DFT results

single interstitial Sn atom in a-TaC, inserted into the largest voids, then relaxed, average over sites; PBEsol on r²SCAN geometries (remark: the same calculation in r2SCAN missed its lab check; a learned potential made the glass; the glass settled further at some sites; some hops don't start from their lowest state; single hops understate the barrier to diffusion); min Em (single hop) 2.43 eV; dissolution energy at the saddle point of the lowest-barrier hop, relative to bulk Sn 3.36 eV